DFT results

crystal	symmetry	case	method	result
Sr2La4Bi3O4Te	P4/mmm	-	DFT (r2SCAN)	difference in %R between polarizations (λ = 633 nm) 9 points; a* − b* 28
Ga4GeN5	I-4	-	r²SCAN+rVV10	difference in %R between polarizations (λ = 633 nm) 0 points; avg. imaginary dielectric constant from band-to-band transitions (800–2500 nm) 0.8; spectrally averaged (700–1350 nm) volume-normalised absorption of a small nanosphere in water 39.4 μm² per μm³; spectrally averaged (400–700 nm) volume-normalised absorption of a small nanosphere in water 3.1 μm² per μm³
cubic perovskite NbSrO3	Pm-3m	-	DFT (r2SCAN)	difference in %R between polarizations (λ = 633 nm) 0 points
Sn2Pb2Cu4Li7Na	P-42m	-	DFT (r2SCAN)	difference in %R between polarizations (λ = 633 nm) 5 points; a* − b* 74
CuS2	Pnnm	-	DFT (r2SCAN)	difference in %R between polarizations (λ = 633 nm) 36 points
Y3LiS4	Pm-3m	-	DFT (r2SCAN)	difference in %R between polarizations (λ = 633 nm) 0 points; avg. imaginary dielectric constant from band-to-band transitions (800–2500 nm) 0.5; spectrally averaged (700–1350 nm) volume-normalised absorption of a small nanosphere in water 26.0 μm² per μm³; spectrally averaged (400–700 nm) volume-normalised absorption of a small nanosphere in water 24.4 μm² per μm³
WRb12O6	R-3	-	DFT (r2SCAN)	difference in %R between polarizations (λ = 633 nm) 3 points; avg. imaginary dielectric constant from band-to-band transitions (800–2500 nm) 4.9; spectrally averaged (700–1350 nm) volume-normalised absorption of a small nanosphere in water 43.3 μm² per μm³; spectrally averaged (400–700 nm) volume-normalised absorption of a small nanosphere in water 9.0 μm² per μm³
orthorhombic perovskite calcium iridate	-	-	DFT (r2SCAN)	difference in %R between polarizations (λ = 633 nm) 1 points; avg. imaginary dielectric constant from band-to-band transitions (800–2500 nm) 6.9; spectrally averaged (700–1350 nm) volume-normalised absorption of a small nanosphere in water 11.9 μm² per μm³; spectrally averaged (400–700 nm) volume-normalised absorption of a small nanosphere in water 10.5 μm² per μm³
SrLiO	P4/nmm	-	DFT (r2SCAN)	difference in %R between polarizations (λ = 633 nm) 11 points; a* − b* 19
Bi8Ba7O24	R32	-	r²SCAN+rVV10	difference in %R between polarizations (λ = 633 nm) 0 points; avg. imaginary dielectric constant from band-to-band transitions (800–2500 nm) 1.1; spectrally averaged (700–1350 nm) volume-normalised absorption of a small nanosphere in water 37.1 μm² per μm³; spectrally averaged (400–700 nm) volume-normalised absorption of a small nanosphere in water 7.4 μm² per μm³
W12Nb2Ti2La8O51	P-3	wavelength: 633, thickness: 10	DFT (r2SCAN)	difference in %R between polarizations (λ = 633 nm) 8 points; spectrally averaged (400–700 nm) volume-normalised absorption of a small nanosphere in water 6.2 μm² per μm³; spectrally averaged (700–1350 nm) volume-normalised absorption of a small nanosphere in water 43.6 μm² per μm³; avg. imaginary dielectric constant from band-to-band transitions (800–2500 nm) 6.6
Hf3Li2N4	R-3m	-	DFT (r2SCAN)	difference in %R between polarizations (λ = 633 nm) 18 points; a* − b* -14